Calculated properties

We ran PBEsol (partly with r2SCAN force constants) + T-matrix and Boltzmann transport on Mn substituting for C in 4H-SiC (4H polytype, quasi-cubic (k) C site, charge +2, 3 unpaired electrons, Mn relaxed off the site, like an interstitial beside a vacancy, no free-carrier scattering, 1e20 defects/cm³, averaged over directions) (remark: the same calculation in r2SCAN missed its lab check on dopants that give free carriers; the defect's scattering is probably a little low; leaves out scattering by the defect's spin or reorientation; from a small supercell, whose images affect the defect strongly) and found that its lattice thermal conductivity at 300 K (with only the defect's force-constant change) is 143 W/(m K). When Na substituting for In in rhombohedral GaInZnO4 (R3m, no. 160) (ordered model, charge -2, no free-carrier scattering, 1e20 defects/cm³, averaged over directions) is calculated with HSE06 (partly with r2SCAN force constants) + T-matrix and Boltzmann transport (remark: the same calculation in r2SCAN missed its lab check on dopants that give free carriers; the change in the bonds probably reaches beyond the atoms calculated; the real, disordered material conducts heat much less well), the lattice thermal conductivity at 300 K (with only the defect's mass change) is 23.6 W/(m K). When Au substituting for Al in wurtzite AlN (charge -2, no free-carrier scattering, averaged over directions) is calculated with r2SCAN + T-matrix and Boltzmann transport (remark: this method missed its lab check on dopants that give free carriers; the defect's scattering is probably a little low; may not be converged in the phonon mesh; rough, as an atom is too loosely held to be harmonic), the lattice thermal conductivity at 300 K (1e17 defects/cm³) is 341 W/(m K), the lattice thermal conductivity at 300 K (1e18 defects/cm³) is 326 W/(m K), the lattice thermal conductivity at 300 K (1e19 defects/cm³) is 269 W/(m K), the lattice thermal conductivity at 300 K (1e20 defects/cm³) is 123 W/(m K) and the lattice thermal conductivity at 300 K (1e21 defects/cm³) is 26.0 W/(m K). When Cu substituting for Al in sapphire (Al2O3) (charge -2, Cu relaxed off the site, no free-carrier scattering, averaged over directions) is calculated with HSE06 (partly with r2SCAN force constants) + T-matrix and Boltzmann transport (remark: the same calculation in r2SCAN missed its lab check on dopants that give free carriers; the defect's scattering is probably a little low; may not be converged in the phonon mesh), the lattice thermal conductivity at 300 K (1e17 defects/cm³) is 37.3 W/(m K), the lattice thermal conductivity at 300 K (1e18 defects/cm³) is 37.1 W/(m K), the lattice thermal conductivity at 300 K (1e19 defects/cm³) is 35.5 W/(m K), the lattice thermal conductivity at 300 K (1e20 defects/cm³) is 27.2 W/(m K) and the lattice thermal conductivity at 300 K (1e21 defects/cm³) is 13.1 W/(m K). When Co substituting for B in c-BAs (charge -1, 3 unpaired electrons, no free-carrier scattering, 1e20 defects/cm³) is calculated with r2SCAN + T-matrix and Boltzmann transport (remark: this method missed its lab check on dopants that give free carriers; leaves out scattering by the defect's spin or reorientation), the lattice thermal conductivity at 300 K (free paths limited by boundaries to 20 nm) is 18.4 W/(m K), the lattice thermal conductivity at 300 K (free paths limited by boundaries to 100 nm) is 49.0 W/(m K) and the lattice thermal conductivity at 300 K (free paths limited by boundaries to 1000 nm) is 97.5 W/(m K). When Si on Hf's site in monoclinic HfO2 (P21/c) (charge -2, no free-carrier scattering, averaged over directions) is calculated with PBEsol (partly with r2SCAN force constants) + T-matrix and Boltzmann transport (remark: the same calculation in r2SCAN missed its lab check on dopants that give free carriers; the defect's scattering is probably a little low; the host's anharmonic force constants fit less well than usual), the lattice thermal conductivity at 300 K (1e17 defects/cm³) is 13.1 W/(m K), the lattice thermal conductivity at 300 K (1e18 defects/cm³) is 13.1 W/(m K), the lattice thermal conductivity at 300 K (1e19 defects/cm³) is 12.8 W/(m K), the lattice thermal conductivity at 300 K (1e20 defects/cm³) is 10.8 W/(m K) and the lattice thermal conductivity at 300 K (1e21 defects/cm³) is 5.73 W/(m K). We ran PBEsol (partly with r2SCAN force constants) + T-matrix and Boltzmann transport on H on C's site in C (Fd-3m) (charge -1, 2 unpaired electrons, H relaxed off the site, no free-carrier scattering) (remark: the same calculation in r2SCAN missed its lab check on dopants that give free carriers; leaves out scattering by the defect's spin or reorientation; from a small supercell, whose images affect the defect strongly) and found that its lattice thermal conductivity at 300 K (1e17 defects/cm³) is 2310 W/(m K), its lattice thermal conductivity at 300 K (1e18 defects/cm³) is 2230 W/(m K), its lattice thermal conductivity at 300 K (1e19 defects/cm³) is 1740 W/(m K), its lattice thermal conductivity at 300 K (1e20 defects/cm³) is 816 W/(m K) and its lattice thermal conductivity at 300 K (1e21 defects/cm³) is 294 W/(m K). We ran PBEsol (partly with r2SCAN force constants) + T-matrix and Boltzmann transport on an interstitial B atom in wurtzite GaN (charge +3, no free-carrier scattering, 1e20 defects/cm³, averaged over directions) (remark: the same calculation in r2SCAN missed its lab check on dopants that give free carriers; the defect's scattering is probably a little low; from a small supercell, whose images affect the defect strongly; rough, as an atom is too loosely held to be harmonic; the force constants are rough) and found that its lattice thermal conductivity at 300 K (free paths limited by boundaries to 20 nm) is 13.2 W/(m K), its lattice thermal conductivity at 300 K (free paths limited by boundaries to 100 nm) is 23.7 W/(m K) and its lattice thermal conductivity at 300 K (free paths limited by boundaries to 1000 nm) is 32.2 W/(m K). When Y on Mg's site in MgO (Fm-3m) (charge +1, no free-carrier scattering, 1e20 defects/cm³) is calculated with PBEsol (partly with r2SCAN force constants) + T-matrix and Boltzmann transport (remark: the same calculation in r2SCAN missed its lab check on dopants that give free carriers; the defect's scattering is probably a little low), the lattice thermal conductivity at 300 K (free paths limited by boundaries to 20 nm) is 16.2 W/(m K), the lattice thermal conductivity at 300 K (free paths limited by boundaries to 100 nm) is 24.4 W/(m K) and the lattice thermal conductivity at 300 K (free paths limited by boundaries to 1000 nm) is 32.0 W/(m K). We ran r2SCAN + T-matrix and Boltzmann transport on P on O's site in beta-Ga2O3 (C2/m) (threefold (two tetrahedral Ga neighbors) O site, charge +1, P relaxed off the site, no free-carrier scattering, 1e20 defects/cm³, averaged over directions) (remark: this method missed its lab check on dopants that give free carriers; the defect's scattering is probably a little low) and found that its lattice thermal conductivity at 300 K (with only the defect's force-constant change) is 14.9 W/(m K). We ran HSE06 (partly with r2SCAN force constants) + T-matrix and Boltzmann transport on a substitutional Rh impurity in diamond-cubic Ge (charge -1, no free-carrier scattering) (remark: the same calculation in r2SCAN missed its lab check on dopants that give free carriers; rough, as its electronic state depends on the k-points; rough, as an atom is too loosely held to be harmonic; the force constants are rough) and found that its lattice thermal conductivity at 300 K (1e17 defects/cm³) is 64.4 W/(m K), its lattice thermal conductivity at 300 K (1e18 defects/cm³) is 57.9 W/(m K), its lattice thermal conductivity at 300 K (1e19 defects/cm³) is 43.3 W/(m K), its lattice thermal conductivity at 300 K (1e20 defects/cm³) is 20.8 W/(m K) and its lattice thermal conductivity at 300 K (1e21 defects/cm³) is 5.21 W/(m K). We ran PBEsol (partly with r2SCAN force constants) + T-matrix and Boltzmann transport on Ca substituting for Ga in zinc-blende GaAs (F-43m, no. 216) (charge -1, no free-carrier scattering, 1e20 defects/cm³) (remark: the same calculation in r2SCAN missed its lab check on dopants that give free carriers; from a small supercell, whose images affect the defect strongly) and found that its lattice thermal conductivity at 300 K (with only the defect's mass change) is 33.9 W/(m K). We ran r2SCAN + T-matrix and Boltzmann transport on a substitutional Ir impurity in diamond cubic Si (charge +1, no free-carrier scattering, 1e20 defects/cm³) (remark: this method missed its lab check on dopants that give free carriers) and found that its lattice thermal conductivity at 300 K (free paths limited by boundaries to 20 nm) is 13.2 W/(m K), its lattice thermal conductivity at 300 K (free paths limited by boundaries to 100 nm) is 24.7 W/(m K) and its lattice thermal conductivity at 300 K (free paths limited by boundaries to 1000 nm) is 34.9 W/(m K). We ran PBEsol (partly with r2SCAN force constants) + T-matrix and Boltzmann transport on Ru substituting for Si in zinc-blende Ge0.5Si0.5 (ordered model, neutral, 1e20 defects/cm³) (remark: the same calculation in r2SCAN missed its lab check; from a small supercell, whose images affect the defect strongly; the real, disordered material conducts heat much less well) and found that its lattice thermal conductivity at 300 K (free paths limited by boundaries to 20 nm) is 7.35 W/(m K), its lattice thermal conductivity at 300 K (free paths limited by boundaries to 100 nm) is 14.9 W/(m K) and its lattice thermal conductivity at 300 K (free paths limited by boundaries to 1000 nm) is 26.7 W/(m K). We ran HSE06 (partly with r2SCAN force constants) + T-matrix and Boltzmann transport on Co substituting for Al in zinc-blende AlP (F-43m, no. 216) (charge -1, 3 unpaired electrons, no free-carrier scattering, 1e20 defects/cm³) (remark: the same calculation in r2SCAN missed its lab check on dopants that give free carriers; the defect's scattering is probably a little low; leaves out scattering by the defect's spin or reorientation) and found that its lattice thermal conductivity at 300 K (with only the defect's force-constant change) is 91.5 W/(m K). We ran r2SCAN + T-matrix and Boltzmann transport on Ta substituting for Sn in tetragonal rutile SnO2 (charge +1, no free-carrier scattering, 1e20 defects/cm³, averaged over directions) (remark: this method missed its lab check on dopants that give free carriers) and found that its lattice thermal conductivity at 300 K (with only the defect's mass change) is 42.4 W/(m K). When P substituting for Ge in rutile GeO2 (charge +1, no free-carrier scattering, 1e20 defects/cm³, averaged over directions) is calculated with r2SCAN + T-matrix and Boltzmann transport (remark: this method missed its lab check on dopants that give free carriers), the lattice thermal conductivity at 300 K (with only the defect's mass change) is 50.6 W/(m K). When H substituting for As in zinc-blende AlAs (F-43m, no. 216) (charge +2, H relaxed off the site, no free-carrier scattering, 1e20 defects/cm³) is calculated with HSE06 (partly with r2SCAN force constants) + T-matrix and Boltzmann transport (remark: the same calculation in r2SCAN missed its lab check on dopants that give free carriers; the defect's scattering is probably a little low), the lattice thermal conductivity at 300 K (free paths limited by boundaries to 20 nm) is 5.74 W/(m K), the lattice thermal conductivity at 300 K (free paths limited by boundaries to 100 nm) is 10.2 W/(m K) and the lattice thermal conductivity at 300 K (free paths limited by boundaries to 1000 nm) is 16.3 W/(m K).